At the r²SCAN level, an In atom (bonded to 6 O; 3.53 Å from the defect) at an O vacancy (charge 0; the missing O was bonded to 1 In, 1 Ga and 2 Zn; nearest metals Zn at 1.7 Å, Zn at 1.7 Å, Ga at 1.7 Å, In at 2.4 Å and In at 3.4 Å) in InGaZnO$_4$ quenched into the amorphous state at 270 K ps⁻¹ (remark: such values missed their lab check, which had only other elements; a learned potential made the glass; includes a lasting rearrangement of the glass; the sign means little, as η is near 1) shows a ¹¹⁵In quadrupolar coupling constant C_Q of -174 MHz and an asymmetry parameter η of the electric field gradient tensor of 0.94.